Computed values

Formula  Space group  Case  Method  Remark  Result
Sn3Ge5SeTe7  P1  Te-site Sb (Sb_Te) (site 2 of 7), site fraction 1/14  r²SCAN  doubtful: it includes the strain energy of another functional's geometry  substitution energy 0.51 eV
Pd2AuSn4  R-3m  (0001) face, 9.2 Å thick layer  PBEsol+DMFT  -  largest lasting magnetic moment of any d shell in the paramagnetic regime 0.018 μB; instantaneous d-shell moment (maximum over sites) 0.708 μB; quasiparticle mass enhancement 1.005
Ca4Mg  P-42_1c  (001) face, 11.5 Å thick layer  r²SCAN  -  specific surface energy 0.62 J/m2
Ta3WMo2  Cmmm  (100) surface, 4.6 Å film  EAM (force field)  -  specific surface energy 2.17 J/m2
Nb4AlC3  P6_3/mmc  C-site Si (Si_C) (site 1 of 2), Si doping level: 16.7%  r²SCAN  -  unit cell dimension a 3.148 Å; unit-cell edge length c 25.49 Å; average nearest-neighbor distance at the 6-coordinate dopant site 2.725 Å; ΔV_atom/V_atom 5.416 %
Ti5Mo  P-1  neutral Mo vacancy defect (Vac_Mo), 36-atom simulation cell, Mo-rich chemical potentials  HSE  doubtful: it includes the strain energy of another functional's geometry  formation energy 2.66 eV
UPtGe  Imm2  (100) face, 8.7 Å thick layer  r²SCAN  -  work function φ 3.98 eV
Hf2CrN3  I4/mmm  (001) face, 19.7 Å thick layer  r²SCAN+rVV10  doubtful: it includes the strain energy of another functional's geometry  specific surface energy 1.45 J/m2
HfTaN  P4/nmm  -  r²SCAN  -  unit cell dimension a 3.306 Å; unit-cell edge length c 7.734 Å
CaSnO3  R-3  -  GGA-PBEsol  -  formation energy from the elements -2.34 eV atom⁻¹
rhombohedral perovskite KNbO3  -  K-site Ta (Ta_K), site fraction 1/7  r²SCAN  -  unit cell dimension a 5.687 Å; unit-cell edge length c 6.990 Å; ΔV_atom/V_atom 1.000 %
TiMnIrZn  F-43m  (110) face, 6.3 Å thick layer  mBEEF  doubtful  total magnetic moment per atom 0.77 μ_B/atom
ZrAgZn2  P4/mmm  -  HSE  -  density of states N(E) averaged over approximately EF ± 0.4 eV 0.442 states/eV per atom
ZrTiNi2InSb  Fdd2  -  PET-OMat-S (machine-learned potential)  -  average volume per atom 18.5 A^3/atom
La2RuSi  R3m  (11-20) face, 10.4 Å thick layer  r²SCAN  -  calculated electronic band gap 0.00 eV
ZrAgAl  Cmcm  (001) face, 10.8 Å thick layer  r²SCAN+SOC  -  work function φ 3.91 eV
LaZrAs  P4/nmm  (001) surface, 8.2 Å film  r²SCAN  -  avg. NN distance rNN 2.970 Å; vertical distance between the film's topmost and bottommost nuclei 5.795 Å; separation of the closest pair of atoms 2.884 Å
RhGa4  P-42_1c  (101) face, 7.9 Å thick layer  r²SCAN  doubtful: the cells may differ in a second way, such as a distortion that only some of them made, so their differences needn't come from the stated change  specific surface energy 0.45 J/m2
Sn3Ge7Si2  Cm  Al substituting for Ge (site 3 of 7), 1 in 21  MS0  -  density of states N(E) averaged over approximately EF ± 0.4 eV 0.120 states/eV per atom
GdCu2In  Fm-3m  (110) face, 9.3 Å thick layer  PBEsol+U  -  work function φ 3.53 eV
Mn9Si2Ge  P-3m1  -  HSE  -  density of states N(E) averaged over approximately EF ± 0.4 eV 0.554 states/eV per atom; spin polarisation near the Fermi level -54.76 %; largest local spin magnetic moment μ_spin 4.337 μB
C49-TiSi2  -  (110) face, 17.0 Å thick layer  OFR2  -  density of states N(E) averaged over approximately EF ± 0.2 eV 0.349 states/eV per atom
VWGeSi3  P4mm  -  LDA  -  density of states N(E) averaged over approximately EF ± 0.4 eV 0.324 states/eV per atom
AgCNTe  Pnnm  -  PET-MAD-S 1.6 (machine-learned potential)  -  highest Gamma-point phonon wavenumber of the calculated cell 2150 cm-1